DFT results

Q: What does DFT-PBEsol give for a cadmium atom occupying a niobium lattice site (site 2 of 2) in monoclinic Nb₆C₅ (1-in-18 replacement)?
A: The substitution energy is 4.66 eV.

Q: What does PET-OMat-S (machine-learned potential) give for a tungsten atom occupying a zirconium lattice site in LaZrTe₃ (space group #12) (1-in-6 replacement)?
A: The substitution energy is 3.04 eV.